First-principles data

* clean strained Si(001)-(2×1), ε∥ = −3.0%, neutral S atom on Si's site, slab model with a 2.22 nm² lateral cell: r²SCAN+rVV10 (remark: this method missed its lab check; includes a rearrangement of the surface; may include the trapping of the dopant's carrier) segregation energy from the ninth to the fourth atomic layer (under a dimer row), negative if favourable -1.57 eV